FeIr3Rh [Cm, #8] by HSE06 (remark: not the ground state) → density of states within about 0.4 eV of the Fermi level 0.530 states/eV per atom, spin polarisation near the Fermi level 1.91 %, largest spin moment on one atom 3.654 μB, energy of mixing from FeIr4 and FeRh4 in the I4/m structure -7.281 meV/atom
Pb2MgI6 [P-31m, #162] by rev-vdW-DF2 → hole mass (harmonic mean over directions) 0.659 m_e
arsenopyrite-type iridium dinitride, uniaxially strained by +2.4% along [010] by HSE06 → volume 9.1 Å³ per atom
MgAgAuGeS4 [I-4, #82] by HSE06 (remark: doubtful: it includes the strain energy of another functional's geometry) → energy of mixing from MgAg2GeS4 and MgAu2GeS4 in the I-4 structure -1.397 meV/atom
CaMgSeS [Amm2], -3.6% uniaxial strain along [010], other dimensions held by PBEsol (remark: without LO-TO splitting) → top optical phonon 367 cm⁻¹
KRb3Sr4Bi4 [I4mm, #107] by r2SCAN → lowest optical phonon at the zone centre (negative if imaginary) 24.56 cm⁻¹
potassium aurate(III) [Cmcm, #63], (001) plane strained biaxially by +1.5% by HSE06+BSE → binding energy of the lowest direct exciton 2.304 eV
gallium(III) antimonide, under +1.5% shear between [110] and [001] by PET-OMat-S (machine-learned potential) → energy relative to the unstrained cell 0.828 meV/atom, shear stress 0.579 GPa
MgCd4SeTe4 [Imm2] by HSE06 → calculated band gap 1.67 eV
GeBi2Te4 [R-3m, #166], at 1.5 gigapascals by r2SCAN+rVV10 → lowest optical phonon at the zone centre (negative if imaginary) 32.80 cm⁻¹
Ta2GeC [R3m, #160] by r2SCAN → volume 14.1 Å³ per atom
CsIn2ClBr2 [I4/mmm] by HSE06 → calculated smallest direct gap 2.825 eV, hole mass (harmonic mean over directions) 0.525 m_e, elastic constant C11 21.83 GPa, elastic constant C12 14.94 GPa, elastic constant C13 5.71 GPa, elastic constant C33 25.87 GPa
CdHg3Zn4Se8 [P3m1, #156] by PBEsol → bulk modulus 56 GPa
stannite-type Cu2CdGeTe4 by MACE-MPA-0+D3(BJ) (machine-learned potential) → volume 28.4 Å³ per atom
Ba3SrO8 [Imm2, #44] by PBEsol → energy of formation -1.92 eV per atom
Ga2BrCl [Amm2, #38] by HSE06+D3(BJ) (remark: doubtful: it relaxed to a cell whose proportions differ from the given one's by over 8%) → energy of mixing from GaCl and GaBr in the Cmcm structure 2.704 meV/atom
Mg2Cd2ZnTe5 [R3m, #160] by r2SCAN+D3(BJ)-ATM → energy of formation -0.72 eV per atom
LaRu2Zn2C [P4/mmm, #123] by PBEsol (remark: without LO-TO splitting) → top optical phonon 494 cm⁻¹
RbNaZn2Sb2 [P-3m1] by LDA → volume 27.0 Å³ per atom
LaMnAsO6 [P312, #149] by PBEsol → net moment 0.33 μB per atom
InAl2P2As [I-4m2, #119] by PBEsol → hole mass (harmonic mean over directions) 0.243 m_e, shear modulus (Hill average) 38.86 GPa, Young's modulus (Hill average) 99.45 GPa, elastic constant C11 135.7 GPa, elastic constant C12 33.11 GPa
FrCdCl3 [Pm-3m] by PBEsol+D3(BJ)+SOC → lowest optical phonon at the zone centre (negative if imaginary) 45.76 cm⁻¹
TaWMo2S8 [P3m1] by rVV10 → volume 18.9 Å³ per atom
Ti4Cr [I4/m, #87], (001) plane strained biaxially by +1.5% by r2SCAN → lowest optical phonon at the zone centre (negative if imaginary) 70.30 cm⁻¹